Calculated properties

interstitial Ti in amorphous Ru46W28N26, relaxed from the largest voids, mean over sites by PBEsol on r2SCAN geometries (remark: the same calculation in r2SCAN missed its lab check; a learned potential made the glass; other atoms move most in some hops; some hops don't start from their lowest state; the glass settled further at some sites; single hops understate the barrier to diffusion) => min E_m (single hop) 1.25 eV, insertion energy at the transition state of the easiest hop, with respect to bulk Ti -0.59 eV
amorphous In-Ga-Zn-O (In:Ga:Zn = 3:1:1), O atom (bonded to 3 In; 3.73 Å from the defect) at interstitial H (charge +1; as a hydroxyl; nearest metals In at 2.6 Å, Ga at 2.7 Å, In at 2.7 Å, In at 2.9 Å and In at 3.0 Å) by LAK on r2SCAN geometries (remark: such values missed their lab check; a learned potential made the glass) => ¹⁷O quadrupolar coupling constant C_Q -3.46 MHz
amorphous In-Ga-Zn-O (In:Ga:Zn = 3:2:1), O atom (bonded to 2 In and 1 Ga at 1.86 to 2.16 Å), defect-free, quenched sample 3 by LAK on r2SCAN geometries (remark: such values missed their lab check; a learned potential made the glass) => ¹⁷O quadrupolar coupling constant C_Q 4.52 MHz
ZnS (No. 186), wurtzite structure, in tension along [2-1-10], other stresses relaxed by r2SCAN (remark: not checked against measurements) => engineering strain at the peak of the tensile stress–strain curve 25 %
amorphous ternary oxide containing indium and gallium in a mole ratio of 2 to 1, O atom (bonded to 3 In; 2.78 Å from the defect) at an O vacancy holding two H (charge +2; as one H on metal and a hydroxyl; the missing O was bonded to 2 In and 1 Ga; nearest metals Ga at 1.9 Å, In at 2.2 Å, In at 2.2 Å, In at 3.4 Å and In at 3.7 Å) by r2SCAN (remark: such values missed their lab check; a learned potential made the glass) => ¹⁷O quadrupolar coupling constant C_Q 3.62 MHz, electric field gradient asymmetry parameter 0.88
Bi_6 supported on non-terminated Si(100) with a p(2×2) buckled-dimer structure, unreacted with the surface by rev-vdW-DF2 (remark: the same calculation in r2SCAN+rVV10 missed its lab check) => energy of the heaped or upright form relative to the flat-lying form 0.61 eV
4H-SiC, Rh_Si, 4H polytype, charge -2, spin 3/2, on the hexagonal site of Si, about C3v symmetry, nucleus: Si with 4 C at 1.82 to 1.90 Å, 3.07 Å from the atom with the most spin, mean of 6 alike by r2SCAN on HSE06 geometries (remark: the isotropic part lacks core polarization) => ²⁹Si isotropic hyperfine coupling constant -3.16 MHz, anisotropic ²⁹Si hyperfine constant b (A∥ = a + 2b) 0.21 MHz
amorphous ternary oxide containing indium and zinc in a mole ratio of 2 to 1, defect-free, quenched sample 8 by LAK ΔSCF on r2SCAN geometries (remark: such values missed their lab check; a learned potential made the glass) => shift in the average binding-energy separation (O 1s minus In 3d) with respect to crystalline In2O3 -0.08 eV, shift in the average binding-energy separation (O 1s minus Zn 2p) with respect to crystalline ZnO -0.40 eV
Cu adatom on free-standing 1H-WSe2 monolayer with a W monovacancy, at the transition state for passing through by r2SCAN+rVV10 => height above the mid-plane of the sheet 0.00 Å
anatase TiO2(001) hydroxylated to 4.7 terminal OH groups/nm², Si atom (bonded to 2 H and 2 Cl, and to O of the surface) of intact adsorbed SiH2Cl2, coverage 0.78 per nm² by HSE06 ΔSCF on r2SCAN+rVV10 geometries (remark: its lab check passed, but had no case like this; the real surface's full reconstruction is left out; partly dissociated, with a bond stretched by over 18%) => Si 2p3/2 core-level binding energy (CLBE, from the surface's pre-adsorption vacuum level, aligned to one measured peak) 107.81 eV
amorphous MgSiO3, reaction Si-O + HBr → Si-Br + H-O of one molecule with one Si-O bond, mean over 3 typical bonds by r2SCAN+rVV10 (remark: this method missed its lab check on reaction energies; a learned potential made the glass; the search is unsure in glasses with a metal; many such bonds gave no path; at some sites the attacked bond doesn't fully break; at some sites it includes a lasting rearrangement of the glass) => reaction energy relative to the gas-phase molecule and the pristine glass (negative = exothermic) 1.37 eV
InGaZnO4 (P2/m), Hf on In's site next to Li on Zn's site, Ga and Zn ordered in rows, charge +1, spin 1/2, on the In site with 6 O at a mean 2.19 Å, about C1 symmetry, nucleus: In with 6 O at 2.16 to 2.23 Å, 4.63 Å from the atom with the most spin by HSE06 (remark: the isotropic part lacks core polarization) => indium-115 isotropic HFC constant -12.7 MHz, axial hyperfine parameter b for indium-115 (with A∥ = a + 2b) 0.47 MHz
clean α-quartz SiO2(0001) with its dangling bonds closed by Si-O-Si linkages, reaction NH3 → NH2* + H* (dissociative adsorption), 1.44 nm² cell by HSE06-D3(BJ)//r2SCAN+rVV10 with a CCSD(T) cluster correction (remark: not checked against measurements) => energy of adsorption of the unreacted species (exothermic taken as negative) -0.14 eV
clean AlN(10-10), ordered monolayer of the carboxylic acid C9H18O2 (R-COOH → RCOO* + H*, R = octyl, H* on a surface anion), 3.24 molecules per nm², 1 per cell by rev-vdW-DF2 (remark: not checked against measurements) => energy of reaction per attached molecule starting from the unfunctionalised substrate and the gas (negative if downhill) -5.11 eV, monolayer formation energy per unit area from the uncoated surface and the gas (negative if favourable) -16.6 eV/nm²
amorphous In-Ga-Zn-O (In:Ga:Zn = 2:3:1), O atom (bonded to 3 In; 2.97 Å from the defect) at an O vacancy holding one H (charge -1; as H on metal; the missing O was bonded to 2 In, 1 Ga and 1 Zn; nearest metals In at 1.7 Å, Zn at 2.2 Å, Ga at 2.3 Å, In at 3.1 Å and Ga at 3.4 Å) by LAK on r2SCAN geometries (remark: such values missed their lab check; a learned potential made the glass; it may ionize in a larger cell; metals trap two of the electrons, and in HSE06 such forms are almost never as stable as charge +1) => ¹⁷O quadrupolar coupling constant C_Q 4.29 MHz
amorphous In-Ga-Zn oxide (In:Ga:Zn = 5:1:3), O atom (bonded to 3 In and 1 Zn; 2.70 Å from the defect) at an O vacancy holding one H (charge -1; as H on metal; the missing O was bonded to 4 In; nearest metals In at 1.7 Å, In at 1.8 Å, In at 2.2 Å, In at 2.4 Å and Zn at 3.2 Å) by HSE06 on r2SCAN geometries (remark: such values missed their lab check; a learned potential made the glass; it may ionize in a larger cell; metals trap two of the electrons, and in HSE06 such forms are almost never as stable as charge +1; the sign means little, as η is near 1) => ¹⁷O quadrupolar coupling constant C_Q -3.67 MHz